According to r2SCAN meta-GGA, an O atom (bonded to 2 Ga and 1 Zn; 2.81 Å from the defect) at interstitial H (charge -1; as a hydroxyl; nearest metals Zn at 2.5 Å, Ga at 2.7 Å, Zn at 2.7 Å, In at 2.8 Å and Zn at 2.8 Å) in amorphous InGaZnO4 (remark: not checked against measurements; a learned potential made the glass; metals trap two of the electrons, and in HSE06 such forms are almost never as stable as charge +1; includes a lasting rearrangement of the glass; without the cell's charged background, about 0.2 eV higher per unit of positive charge; with the core hole its sign may differ) has an initial-state oxygen 1s core-electron binding energy minus its mean value in the film without defects of 0.69 eV and an initial-state O 1s core-level shift (CLS) from the same atom's binding energy in the pristine structure of 0.23 eV.